Q: What does DFT-PBEsol give for orthorhombic HfTaNi4Si4 in Cmmm?
A: The volume is 12.9 Å³/atom.

Task: estimate the PET-OMAD-S+D3(BJ) (machine-learned potential) result for B1 barium monoxide (ε_biax = +0.5% in the (110) plane).
Answer: volume 20.4 Å³/atom

Q: What does vdW-DF3-opt2 give for Sr2BaBN3 in P4/mmm?
A: The lowest optical phonon at the zone centre (negative if imaginary) is 59.49 cm⁻¹.

Task: estimate the WC result for hexagonal Nb3CoAl3Si2 in P-62m.
Answer: volume 14.6 Å³/atom